Computed values

tin diselenide (space group P42/nmc) by r2SCAN+rVV10 -> formation energy from the elements -0.38 eV atom⁻¹ [lab value: SnSe2 (P-3m1): formation enthalpy -124.7 kJ/mol (298 K)]
RbAsTe2 (space group R-3m) by r²SCAN -> formation energy from the elements -0.45 eV atom⁻¹